First-principles data

* Ti$_4$AgAl$_5$ in P4/mmm: HSE06 N(E) within ~0.2 eV of E$_F$ 0.399 states/eV per atom
* Hf$_8$Co in I4/mmm: PET-OMat-S (machine-learned potential) minimum optical phonon frequency ω$_{min}$ at the Γ point (imaginary modes negative) -46.28 cm^-1